| crystal | symmetry | method | VB1–VB2 splitting [eV] |
|---|---|---|---|
| AgScW2O8 | P1 | r²SCAN | 0.76 |
| LiGeSe2 | P-1 | r²SCAN | 0.02 |
| K3Si(NO3)F6 | P63/mmc | r²SCAN | 0.00 |
| Cs3Sr2SnBr9 | P-3m1 | r2SCAN+rVV10 | 1.04 |